Simulation summary

When an H atom (of a hydroxyl; nearest O at 1.017 and 1.56 Å; its O has Ga at 1.89 Å (which has 4 O), Zn at 2.00 Å (4 O), In at 2.48 Å (6 O)) at interstitial H (charge +1; as a hydroxyl; nearest metals Zn at 2.4 Å, In at 2.6 Å, Ga at 2.6 Å, In at 2.8 Å and In at 2.9 Å) in amorphous InGaZnO4 (cooled at 270 K/ps) is calculated with r²SCAN (remark: such values missed their lab check, which had only other elements; a learned potential made the glass), the electric quadrupole coupling constant C_Q of the ²H nucleus is 0.156 MHz and the asymmetry parameter of the nuclear quadrupole interaction is 0.04.